Computed values

| compound | case | theory | remark | C_Q(¹⁷O) [MHz] | EFG asymmetry parameter η |
|---|---|---|---|---|---|
| am-InGaZnO<sub>4</sub> | O atom (bonded to 1 In and 2 Ga at 1.83 to 2.12 Å), quenched, defect-free, sample ID 3 | r2SCAN | such values missed their lab check; a learned potential made the glass | 5.84 | 0.16 |